When CoInPd4 (#65) (fixed AuPd4In cell) is calculated with GGA-PBEsol, the bulk elastic modulus is 124 GPa.
We ran GGA-PBEsol on Co2MgSi (#225) and found that its second-order elastic constant C44 is 112.3 GPa, its Poisson's ratio from the Hill-averaged bulk and shear moduli is 0.276, its longitudinal wave velocity of the polycrystalline aggregate is 7.058 km s⁻¹, its vt (polycrystal) is 3.927 km s⁻¹ and its Debye temperature derived from elastic moduli is 581.8 K.
We ran SevenNet-0 (machine-learned potential) on Cd5HgS4Se2 (#156) and found that its average volume per atom is 27.6 Å³/atom.
We ran r²SCAN on AlInLi2SSe3 (#1) and found that its absorption edge at α = 10 μm⁻¹ is 3.468 eV, its reflectance at 589 nm is 17.32 %, its optical constant n at 589 nm is 2.425, its extinction coefficient at 589 nm is 0.000, its optical constant n at 193 nm is 2.280 and its extinction coefficient at 193 nm is 1.727.
When Fe2OY (#74) (ε_[010] = -1%, uniaxial) is calculated with GGA-PBEsol, the distance from O to its farthest first-shell neighbor is 1.930 Å and the strain averaged over the two transverse directions is 0.343 %.
We ran EAM (force field) on Ag2Cu3Pt2 (#160) and found that its second-order elastic constant C44 is 36.81 GPa, its Poisson's ratio from the Hill-averaged bulk and shear moduli is 0.364, its longitudinal wave velocity of the polycrystalline aggregate is 3.957 km s⁻¹, its vt (polycrystal) is 1.832 km s⁻¹ and its Debye temperature derived from elastic moduli is 254.6 K.
When C6H6AlIO2 (#2) is calculated with rVV10, the average volume per atom is 12.2 Å³/atom.
We ran HSE12s+SOC on Zr5Se6Te4 (P-3m1) (+1% biaxial strain in the (0001) plane, other dimensions held) and found that its calculated energy band gap is 0.00 eV.
When Mg4S5Zn (#166) is calculated with GGA-PBEsol, the lowest zone-center optical phonon frequency (negative if imaginary) is 79.75 1/cm, the absorption edge at α = 10 μm⁻¹ is 3.678 eV, the reflectance at 589 nm is 22.01 %, the optical constant n at 589 nm is 2.767, the extinction coefficient at 589 nm is 0.000 and the optical constant n at 193 nm is 2.443.
We ran MS2 on As2MnO6 (#162) and found that its max. atomic spin moment ms is 4.566 Bohr magnetons.
When CrS (#194) is calculated with WC (remark: not the ground state), the magnetic moment is 1.19 μB per atom.
We ran HSE on Ag3Cd2CuGe2S4Se4 (#5) and found that its calculated minimum direct band gap is 1.177 eV.